[TASK on r2SCAN geometries] F-43m AlAs with [Ge_As] = 1.4×10²¹ cm⁻³ (6.25% of As sites), periodically doped with neutral impurities, r2SCAN cell parameters from before doping, excluding SOC (remark: not checked against measurements): rigid-band Fermi energy measured downward from the valence band edge of the dopant-free host at matched hole density = 0.232 eV, DOS at the Fermi level in the rigid-band approximation (undoped host, same hole density) = 8.8e+21 per eV per cm³
[r2SCAN+rVV10 on rev-vdW-DF2 geometries] bare (110) surface of RuO2, ordered monolayer of the thiol C12H26S (R-SH → RS* + H*, R = dodecyl, H* on a surface anion) (remark: this kind of calculation missed its lab check; r2SCAN+rVV10's magnetism here may be an artefact; at one density or more, a packing that reacted further is lower, so the layer may not last; at one density or more, without spin, though the layer may be magnetic): SAM packing density with the lowest energy per adsorbate (2.55 vs 3.4 vs 5.1) = 2.55 molecules/nm²
[HSE] monoclinic zirconium(IV) oxide in P21/c, Si_Zr-O_i associate, charge +1, spin 1/2, about C1 symmetry, nucleus: Si with 6 O at 1.73 to 1.87 Å, part of the defect, 1.85 Å from the atom with the most spin (remark: the isotropic part lacks core polarization): ²⁹Si a_iso = 15.9 MHz, ²⁹Si anisotropic hyperfine parameter b (with A∥ = a + 2b) = -0.44 MHz
[PBEsol ΔSCF on r2SCAN geometries] Al2O3 (amorphous) contacted on both sides by TiN(001), O atom (bonded to 3 Al at 1.77 to 1.88 Å; 2.4 Å from the defect's centre; 3.7 Å into the amorphous Al2O3 from the electrode's outer plane) at an O vacancy (2.2 Å into the amorphous Al2O3 from the electrode's outer plane) in a stack (remark: atoms' shifts narrowly missed their lab check; one small model of the interface; the stack has a lower, rebuilt form; the oxide's binding energies are probably too high): O 1s core-electron binding energy (CEBE) from the Fermi level, with one-line calibration to experiment = 532.58 eV
[BEEF-vdW on rev-vdW-DF2 geometries] adsorbate-free α-Al2O3(1-102), ordered monolayer of the sulfonic acid C12H26O3S (R-SO3H → RSO3* + H*, R = dodecyl, H* on a surface anion) (remark: this kind of calculation missed its lab check): surface density that minimises the energy per molecule, of the two values 2.74 and 4.11 = 4.11 molecules/nm²
[r2SCAN with a full core hole] a-InZnO (In:Zn = 1:5), O atom (neighbours Zn at 1.90 Å (which has 3 O), Zn at 1.92 Å (4 O), Zn at 2.01 Å (4 O), Zn at 2.04 Å (4 O); 2.4 Å from the defect) at an O vacancy (charge +2; the missing O was bonded to 4 Zn; nearest metals Zn at 1.9 Å, Zn at 2.3 Å, Zn at 2.3 Å, Zn at 2.6 Å and Zn at 3.1 Å) (remark: such values missed their lab check; a learned potential made the glass): O K-edge absorption onset shift relative to the same atom without the defect = 0.21 eV, O K-edge XAS centroid shift vs. the same atom in the defect-free structure = 0.11 eV
[r2SCAN+rVV10] hydroxylated α-cristobalite SiO2(101) (single silanols, 4.9 OH/nm²), Al atom (bonded to 3 C, and to O of the surface) of intact adsorbed Al(iPr)3, areal coverage of 0.61 per square nanometer: d_min(Al–C) = 1.99 Å, longest Al–C bond length = 2.01 Å, Al(adsorbate)-O(surface) bond distance = 2.00 Å, vertical offset Δz from the highest non-H atom of the pre-adsorption surface = 1.8 Å
[harmonic transition-state theory on RPBE//rev-vdW-DF2] decomposition of adsorbed Ir(CH2CHCH2)(CO)2 to adsorbed Ir(CH2CHCH2)(CO) and adsorbed CO on the Ir(100) surface: decadic logarithm of the forward rate coefficient in s⁻¹ at 200 °C = 12.2, decadic logarithm of the forward rate coefficient in s⁻¹ at 300 °C = 12.4, decadic logarithm of the forward rate coefficient in s⁻¹ at 400 °C = 12.4, common logarithm of the rate constant of the back reaction in s⁻¹ per site, at 300 °C and unit coverages = 7.6
[DD-PBE0 on HSE06 geometries] o-hafnium(IV) oxide in Pca21, Sr_Hf-V_O associate, charge +1, spin 1/2, on the O site with 3 Hf at a mean 2.10 Å, about C1 symmetry, nucleus: Hf with 7 O at 2.09 to 2.24 Å, 3.79 Å from the atom with the most spin (remark: this charge is never the stable one; the electron may be partly the host's own): atomic spin population (Voronoi partitioning) = 0.001 electrons
[r2SCAN+rVV10] bare MgO(100), etch step COF2(g) → COF (on 1 Mg and 1 O) + F (on 2 Mg), with the surface's Mg-O parted (COF2 breaking its C-F bond), 1.41 nm² cell (remark: the path starts from an adduct; the saddle covers only a later part of the step; the saddle may be that of another motion): zero-point correction to the activation barrier (from the start of the path) = 0.00 eV
[r2SCAN+rVV10] orthorhombic (Pca2_1) Hf0.5Zr0.5O2(001) ferroelectric capacitor with O-terminated RuO2(100) electrodes at zero bias, 8 cation planes thick, ordered alloy, rutile RuO2 strained to fit the film, abrupt single-domain model, polarization counted from cubic fluorite, with 1/2 O added for each outermost cation at its top interface, polarized toward the top interface, planes counted from the interface that the polarization points away from (remark: not checked against measurements): DOS(EF) of cation plane 7 = 0.0030 per eV per cation, DOS(EF) of cation plane 8 = 0.048 per eV per cation
[HSE] magnesium aluminium oxide spinel in Fd-3m, point defect Ti_Al (remark: this method missed its lab check on levels): emission bandwidth at 300 K for hole capture by a center of charge 0 = 0.77 eV
[RPBE ΔSCF on r2SCAN+rVV10 geometries] bare Pt(111), C atom (bonded to O and Mo; one of 3 alike) of intact adsorbed Mo(CO)6, coverage 0.94 per nm² (remark: not checked against measurements; at best metastable, as a reacted form is lower): C 1s core-level shift (work function of the adsorbate-free surface added) with respect to C bound to O and Mo in gaseous molybdenum hexacarbonyl = -1.91 eV
[RPBE//r2SCAN+rVV10] hydroxylated (0001) surface of hexagonal La2O3 with 10.0 OH groups per nm², reaction O-H* + La(iPrCp)3 → O-La(iPrCp)2* + iPrCpH (first ligand exchange), 1.20 nm² simulation cell (remark: r2SCAN+rVV10 missed its lab check on barriers; a higher saddle may lie on the way): overall activation energy, largest rise from any state to a later one, with desorption included = 1.62 eV
[LAK with a full core hole on r2SCAN geometries] amorphous Ga-Zn oxide (Ga:Zn = 2:1), O atom (neighbours Ga at 1.85 Å (which has 4 O), Ga at 1.86 Å (4 O), Ga at 1.93 Å (3 O); 3.13 Å from the defect) at an O vacancy (charge 0; the missing O was bonded to 3 Ga; nearest metals Ga at 1.4 Å, Ga at 1.6 Å, Ga at 2.3 Å, Ga at 3.4 Å and Zn at 3.4 Å), 1 eV broadening, energy scale calibrated to ZnO's measured peak (remark: such values missed their lab check; a learned potential made the glass): leading-edge position of the O K-edge XAS at σ_abs = 0.25 Mb = 533.00 eV, absorption-weighted mean photon energy ⟨E⟩ at the O K edge from 528 to 548 eV = 538.84 eV, energy of the 1st of 3 peaks in the oxygen K-edge X-ray absorption spectrum = 534.5 eV, O K-edge photoabsorption peak location (no. 2 of 3) = 538.7 eV, oxygen K-edge NEXAFS peak position (3rd peak out of 3) = 545.9 eV
[r2SCAN+rVV10] amorphous Si3N4 functionalized with NH2 (4.3/nm²) and NH (4.3/nm²), etch step (*N)2(*NH)SiF + HF(g) → (*N)(*NH)SiF2 + *NH (HF breaking the Si-N back bond (to *N)), Si site, starting coordination 1 F (1.61 Å) + 3 N (1.70, 1.78, 1.82 Å), rupture of the 1.78 Å bond, lateral cell area 1.16 nm² (remark: its edge-sharing tetrahedra may be unusually reactive; one patch of a glass that a learned potential made; one site of one small amorphous model; the surface is metastable, as it has a lower form): zero-point vibrational energy (ZPVE) contribution to the reaction energy from isolated reactants to product = 0.15 eV
[r2SCAN+rVV10] β-ZrF4(100) surface, ligand transfer F* + TiCl4 → Cl* + TiFCl3, which hands Cl to a top Zr atom (originally bonded to 6 F; already with 2 Cl in place of as many F), in-plane supercell area: 1.54 nm2 (remark: other bonds change too): ΔZPE of reaction (separated reactants → separated products) = 0.00 eV
[rev-vdW-DF2] adsorbate-free Cu(100) surface, ordered monolayer of the thiol C6H5F9S (R-SH → RS* + ½ H2, R = 1H,1H,2H,2H-perfluorohexyl), 2.63 × 10¹⁴ molecules/cm², 1 per cell (remark: this kind of calculation missed its lab check; without the metal adatoms that real thiolates bind; such tilts were far too large): inclination of the molecular tails to the surface normal = 59 degrees
[HSE] 4H-carborundum, Mg_Si-Mg_Si associate, Si h site and Si k site, spin polarization 3 μB at q=-1, 2 μB at q=-2, metastable atomic arrangement at q=-2 (remark: the spin is unsure; the pair isn't bound at some charges; such energies were too low in their lab check): vertical emission energy for radiative capture of an electron by the defect in charge state -1 = 1.65 eV, E_opt (vertical), electron photoionization to the conduction band from charge -2 = 2.37 eV, classical (Franck-Condon) emission energy for radiative hole capture at charge -2 = 0.77 eV, vertical optical transition energy for hole ionization at q = -1 = 1.49 eV
[harmonic transition-state theory on optB88-vdW//rev-vdW-DF2] reaction Co(tmeda)Cl2* + O* → Co(CH3N(CH3)CH2CHN(CH3)CH3)Cl2* + OH* on Co(0001), tmeda: tetramethylethylenediamine (remark: the same calculation in rev-vdW-DF2 missed its lab check on barriers; a bond is so stretched that an adsorbate may be little more than its pieces; the barrier may be far too high, as the path may not begin at the reactant's lowest pose; further bonds break past the saddle): log10(kf/s⁻¹) at 200 °C, per site at unit coverages = -12.3, log10(kf/s⁻¹) at 300 °C, per site at unit coverages = -7.5, log10(kf/s⁻¹) at 400 °C, per site at unit coverages = -4.2
[r2SCAN+rVV10] Mo adatom at a close-packed Ag(100) step (remark: this method missed its lab check on metal adatoms; one such structure, met by chance): E_ads relative to the isolated atom, incorporated or surface-restructured configuration = -2.787 eV
[optB86b-vdW on r2SCAN geometries] VN (vanadium(III) nitride) in P-6m2, dissolved Pt, chemical potentials bounded by the elemental phases or spontaneous vacancy formation, competing compounds not considered (remark: the same calculation in r2SCAN missed its lab check; may not be converged with the cell's size; this route is in doubt): equilibrium activation energy for diffusion by the N vacancy mechanism, relative to its most stable site (V-rich limit) = 4.60 eV, equilibrium activation energy Q for diffusion via N vacancies in the N-rich limit, measured from its lowest-energy site = 12.80 eV
[ωB97M-V//ωB97X-D3(BJ)] the gas-phase dissociation CrCp(CO)(NO) → Cr(CO)(NO) + Cp (remark: not checked against measurements; spin-contaminated): bond dissociation energy (BDE) at 0 K = 3.62 eV
[RPBE on r2SCAN geometries] ZrB2 (zirconium boride) in P6/mmm, dissolved Na, chemical potentials bounded by the elemental phases or spontaneous vacancy formation, competing compounds not considered (remark: the same calculation in r2SCAN missed its lab check; may not be converged with the cell's size; this route is in doubt): equilibrium activation energy Q for diffusion via Zr vacancies in the Zr-rich limit, measured from its lowest-energy site = 10.23 eV, equilibrium activation energy Q for diffusion via Zr vacancies in the B-rich limit, measured from its lowest-energy site = 7.25 eV